Formula & Space group & System & Functional & Remark & Result \\
\hline
4H-silicon carbide & - & complex of titanium at the silicon position and a vacant carbon site, at the h site of C and the k site of Si, spin moment 0 μB in charge state +2 and 1 μB in charge state +1 & DD-r2SCAN & - & double donor level (+2/+1) above Ev 0.97 eV; double donor level (+2/+1) below Ec 2.53 eV \\
monoclinic HfO2 & P21/c & Br on O's site, on the O site with 3 Hf neighbours at a mean 2.08 Å, net spin 0 μB at charge +5 and 1 μB at charge +4 & HISS & it has rearranged away from the named sites; one charge is never the lowest (negative U); an unsure charge correction; the host itself traps this carrier about as well; this method missed its lab check & transition level (+5/+4) above Ev 0.78 eV; transition level (+5/+4) below Ec 5.80 eV \\